First-principles data

Calculations on an inhibitor layer of acetone (bound by acetone → C3H5O* + ½ H2) on bare Ru(0001) slab (A = 1.57 nm² per cell) with rev-vdW-DF2//r2SCAN+rVV10 (remark: r2SCAN+rVV10 missed its lab check on layers' densities and losses) yield a ΔE per molecule added, θ = 4.4 → 5.1 nm⁻² of -0.04 eV.

Calculations on an inhibitor layer of hexanethiol (bound by HexSH → C6H13S* + ½ H2) on clean (100)-oriented TiN surface (A = 1.78 nm² per cell) with r2SCAN+rVV10 (remark: this method missed its lab check on layers' densities and losses) yield a ΔE per molecule added, θ = 0 → 0.6 nm⁻² of -1.79 eV, a ΔE per molecule added, θ = 0.6 → 1.1 nm⁻² of -1.94 eV, a ΔE per molecule added, θ = 1.1 → 1.7 nm⁻² of -1.89 eV, a ΔE per molecule added, θ = 1.7 → 2.2 nm⁻² of -1.84 eV, a ΔE per molecule added, θ = 2.2 → 3.4 nm⁻² of -1.51 eV and a ΔE per molecule added, θ = 3.4 → 3.9 nm⁻² of -1.49 eV.

Calculations on an inhibitor layer of HCOOH (bound by HCOOH → CHO2* + ½ H2) on bare Cu(111) slab (A = 1.48 nm² per cell) with RPBE//r2SCAN+rVV10 (remark: r2SCAN+rVV10 missed its lab check on layers' densities and losses) yield a ΔE per molecule added, θ = 4.7 → 5.4 nm⁻² of 0.32 eV, a ΔE per molecule added, θ = 5.4 → 6.1 nm⁻² of 0.88 eV, a ΔE per molecule added, θ = 6.1 → 6.7 nm⁻² of 1.22 eV and a ΔE per molecule added, θ = 6.7 → 7.4 nm⁻² of 1.48 eV.

Calculations on an inhibitor layer of octylphosphonic acid (bound by OctPO3H2 → PC8H18O3* + ½ H2) on bare W(110) (1.48 nm² cell) with rev-vdW-DF2//r2SCAN+rVV10 (remark: r2SCAN+rVV10 missed its lab check on layers' densities and losses; its electronic state is in doubt) yield a ΔE per molecule added, θ = 4.7 → 5.4 nm⁻² of -2.01 eV and a ΔE per molecule added, θ = 5.4 → 6.1 nm⁻² of 0.06 eV.

Calculations on an ordered monolayer of the carboxylic acid C11H5F17O2 (R-COOH → RCOO* + H*, R = 1H,1H,2H,2H-perfluorodecyl, H* on a surface anion) on pristine (001) facet of monoclinic-phase WO3 with r2SCAN+rVV10 on rev-vdW-DF2 geometries (remark: not checked against measurements; a small difference, which magnifies errors; at one density or more, protons moved, so the layer isn't quite the equation's product) yield a reaction energy per additional molecule as coverage goes from 1.84 to 3.69 nm⁻² (negative if favourable) of -2.3 eV.

With r2SCAN+rVV10 on rev-vdW-DF2 geometries, we obtain for an ordered monolayer of the phosphonic acid C6H7O3P (R-PO(OH)2 → RPO3H* + H*, R = phenyl, H* on a surface anion) on pristine (-111) facet of monoclinic-phase HfO2 (remark: not checked against measurements; a small difference, which magnifies errors; at one density or more, a proton has passed between the heads, so the equation gives their average form; at one density or more, protons moved, so the layer isn't quite the equation's product) a reaction energy per additional molecule as coverage goes from 2.29 to 4.58 nm⁻² (negative if favourable) of -2.1 eV.

With ωB97M-V//r2SCAN+rVV10, we obtain for an inhibitor layer of acetylacetone (enol) (bound by Hacac + OH* → C5H7O2* + H2O) on methyl-functionalized amorphous SiO2 (model of SiOCH) with 2.8 Si-CH3/nm² and 1.4 OH/nm² (A = 1.45 nm² per cell) (remark: r2SCAN+rVV10 missed its lab check on layers' densities and losses; another form might fill its gaps; one patch of a glass that a learned potential made; the slab may have a lower form; this layer may not form) a ΔE per molecule added, θ = 0 → 0.7 nm⁻² of -0.12 eV and a ΔE per molecule added, θ = 0.7 → 1.4 nm⁻² of 1.12 eV.

With optB88-vdW//r2SCAN+rVV10, we obtain for an inhibitor layer of butyltrihydroxysilane (bound by Si(nBu)(OH)3 → SiC4H11O3* + ½ H2) on bare Mo(110) slab (A = 1.54 nm² per cell) (remark: r2SCAN+rVV10 missed its lab check on layers' densities and losses; its electronic state is in doubt) a ΔE per molecule added, θ = 3.9 → 4.6 nm⁻² of -2.69 eV, a ΔE per molecule added, θ = 4.6 → 5.2 nm⁻² of -1.54 eV and a ΔE per molecule added, θ = 5.2 → 5.9 nm⁻² of -0.55 eV.

With HSE06-D3(BJ)//r2SCAN+rVV10, we obtain for an inhibitor layer of (dimethylamino)trimethylsilane (bound by SiMe3(NMe2) + H* → SiC3H9* + C2H7N) on a-Al2O3 with a surface OH coverage of 7.2 per nm² (A = 1.11 nm² per cell) (remark: r2SCAN+rVV10 missed its lab check on layers' densities and losses; one patch of a glass that a learned potential made; the slab has a lower form) a ΔE per molecule added, θ = 0 → 0.9 nm⁻² of -1.21 eV, a ΔE per molecule added, θ = 0.9 → 1.8 nm⁻² of -1.20 eV, a ΔE per molecule added, θ = 1.8 → 2.7 nm⁻² of -1.06 eV and a ΔE per molecule added, θ = 2.7 → 3.6 nm⁻² of -0.34 eV.

Calculations on an ordered monolayer of the phosphonic acid C11H26NO3P (R-PO(OH)2 → RPO3H* + H*, R = 11-aminoundecyl, H* on a surface anion) on bare (111)-oriented Cu2O surface with r2SCAN+rVV10 on rev-vdW-DF2 geometries (remark: not checked against measurements; a non-stoichiometric surface may be more stable; a small difference, which magnifies errors; at one density or more, not every molecule is bonded to the surface; at one density or more, protons moved, so the layer isn't quite the equation's product; at one density or more, includes a rearrangement of the surface) yield a reaction energy per additional molecule as coverage goes from 3.23 to 4.84 nm⁻² (negative if favourable) of -2.8 eV.

With HSE06-D3(BJ)//r2SCAN+rVV10, we obtain for an inhibitor layer of aniline (bound by aniline + Cl* → C6H6N* + HCl) on Cl-terminated Si(100)-(2×1), one Cl per surface dimer atom (A = 1.18 nm² per cell) (remark: r2SCAN+rVV10 missed its lab check on layers' densities and losses; this layer may not form) a ΔE per molecule added, θ = 0 → 0.8 nm⁻² of 0.32 eV, a ΔE per molecule added, θ = 0.8 → 1.7 nm⁻² of 0.16 eV, a ΔE per molecule added, θ = 1.7 → 2.5 nm⁻² of 0.10 eV, a ΔE per molecule added, θ = 2.5 → 3.4 nm⁻² of -0.06 eV and a ΔE per molecule added, θ = 3.4 → 4.2 nm⁻² of 1.15 eV.

Calculations on an ordered monolayer of the thiol C10H5F17S (R-SH → RS* + H*, R = 1H,1H,2H,2H-perfluorodecyl, H* on a surface anion) on pristine (-111) facet of monoclinic-phase ZrO2 with optB88-vdW on rev-vdW-DF2 geometries (remark: not checked against measurements; a small difference, which magnifies errors; at one density or more, protons moved, so the layer isn't quite the equation's product) yield a reaction energy per additional molecule as coverage goes from 2.25 to 3.38 nm⁻² (negative if favourable) of -2.1 eV.